According to r²SCAN+SOC, ZrTa4C5 (R-3m) has a DOS near E_F (about ±0.4 eV) of 0.282 states/eV per atom.
At the PBE level, BaSc4Si3 (P4/mmm) shows a DOS near E_F (about ±0.4 eV) of 0.765 states/eV per atom.
At the r²SCAN level, the (11-20) HfVN2 surface (P-6m2) (3.6 Å thick film) shows a DOS near E_F (about ±0.2 eV) of 0.451 states/eV per atom, a near-E_F spin polarization of 11.33 % and a largest local spin magnetic moment μ_spin of 1.489 μ_B.
Experimentally, SnO (P4/nmm) has a band gap of 0.7 eV. According to PBE0@PBE, tin monoxide (SnO) (Pmn21) has a theoretical VBM–CBM gap of 2.74 eV.
At the LDA level, Zr6CN3 (R3) shows a DOS near E_F (about ±0.4 eV) of 0.540 states/eV per atom.
According to PBE, Hf4AlGa (I422) has a mean atomic volume of 20.1 Å3/atom.
When the (110) surface of InSb (F-43m) is measured, the electron affinity is 4.59 eV (single crystal, (110) face, photoelectric threshold minus gap). According to PBEsol, the (110) surface of indium antimonide (InSb) (13.8 Å thick film) has a CBM depth below vacuum of 4.02 eV.
At the PBEsol level, Mn3Sn (P63/mmc) shows a mean atomic volume of 13.2 Å3/atom.
At the r²SCAN+D3(BJ)-ATM level, Al substituting for Zn in Mg5Zn2O7 (C2/m) (1 in 6) (remark: doubtful: it includes the strain energy of another functional's geometry) shows a substitution energy E_sub of -0.72 eV.
According to PBE, the (11-20) GaAlNP surface (P3m1) (7.1 Å thick film) has a CBM depth below vacuum of 4.33 eV.
At the PBE level, the (001) surface of bcc Fe (Im-3m) (21.2 Å film) shows a DOS near E_F (about ±0.2 eV) of 1.045 states/eV per atom, a near-E_F spin polarization of 10.32 % and a largest local spin magnetic moment μ_spin of 2.940 μ_B.
According to PBE+rVV10L, the (010) surface of GST (Ge2Sb2Te5) (Cm) (12.0 Å thick film) (remark: doubtful: it includes the strain energy of another functional's geometry) has a specific surface energy of 0.29 J/m2.
At the r²SCAN+D3(BJ) level, a 2D slab of InTeI (P21/c) (2L) shows a CBM depth below vacuum of 4.15 eV.
According to SevenNet-0+D3(BJ) (machine-learned potential), LaBiAl2O6 (P42/mcm) has a mean atomic volume of 10.8 Å3/atom.
According to r²SCAN, F_O (site 2 of 6) in CuZnO2 (P3m1) (1 of 18 replaced) has a DOS near E_F (about ±0.4 eV) of 0.600 states/eV per atom.
In the lab, bulk Nb2O5 (orthorhombic, Pbam) shows a band gap of 3.5 eV. According to PBE0@PBE, the (010) surface of Nb2O5 (Pmmn) (12.9 Å film) has a theoretical lowest direct bandgap of 4.925 eV.
At the SevenNet-l3i5 (machine-learned potential) level, the (110) AgCuIn6 surface (C2/m) (7.8 Å thick film) shows a specific surface energy of 0.30 J/m2.
At the PBEsol level, the (100) surface of CoNiSi4 (P4/nmm) (5.6 Å film) shows an average nearest-neighbor distance ⟨d_NN⟩ of 2.294 Å, a slab thickness between the outermost nuclei of 3.922 Å and a shortest nearest-neighbor distance of 2.267 Å.
At the PBEsol level, a (11-20) film of TiO (about 8 Å thick, with Co for the outermost Ti) shows a vacuum work function of 4.38 eV.
When MoSe2 (P63/mmc) is measured, the smallest direct gap is 1.42 eV (bulk). According to HSE06@PBE, 3R-molybdenum diselenide has a theoretical lowest direct bandgap of 2.030 eV.
At the AM05 level, neutral Ge_Pt in PtNiGeSi (P21/m) (32-atom cell, μ_i = μ_i(pure element)) (remark: doubtful: it includes the strain energy of another functional's geometry) shows a formation energy E_f of 2.37 eV.
At the LDA level, Cu_Co in CoNi2Si6 (P-3m1) (1 of 4 replaced) (remark: doubtful: it includes the strain energy of another functional's geometry) shows a substitution energy E_sub of 2.62 eV.
According to LDA, Nb5C2N3 (P-6m2) has a DOS near E_F (about ±0.4 eV) of 0.407 states/eV per atom.
According to PBEsol, Sn substituting for Ge in antifluorite Mg2Ge (Fm-3m) (1 in 16) has a substitution energy E_sub of 0.35 eV.
At the PBEsol level, Pt3Ag2Au (P4/mmm) (remark: doubtful) shows a DOS near E_F (about ±0.4 eV) of 0.749 states/eV per atom.
According to r²SCAN, the (110) surface of nickel monosilicide (NiSi) (Pmmn) (11.0 Å thick film) (remark: doubtful: it includes the strain energy of another functional's geometry) has a specific surface energy of 0.98 J/m2.
At the PBE level, neutral V_Mn in Mn2GaAl2Ge (P4mm) (24-atom cell, μ_i = μ_i(pure element)) shows a formation energy E_f of 1.36 eV.
At the PBE level, the (001) surface of calcium molybdate (CaMoO4) (I41/a) (11.1 Å thick film) shows a CBM depth below vacuum of 3.95 eV.
According to PBEsol, neutral Br_S (site 2 of 2) in a sheet of CoCrS2Br2 (36-atom supercell) has a DOS near E_F (about ±0.4 eV) of 0.319 states/eV per atom, a near-E_F spin polarization of 7.20 %, a net spin magnetic moment per cell of 18.46 μ_B and a largest local spin magnetic moment μ_spin of 2.509 μ_B.
According to SevenNet-l3i5 (machine-learned potential), the (001) B20 manganese monogermanide surface (9.2 Å thick film) has a specific surface energy of 1.16 J/m2.
According to PET-OMat-S (machine-learned potential), neutral V_Sb (next to 3 Al and 1 Ga) in Ga2AlAsSb2 (P3m1) (24-atom cell, μ_i = μ_i(pure element)) has a formation energy E_f of 2.85 eV.
At the PBEsol level, O_C (site 3 of 3) in Ti8C5 (R-3m) (1 of 10 replaced) shows a substitution energy E_sub of -4.14 eV.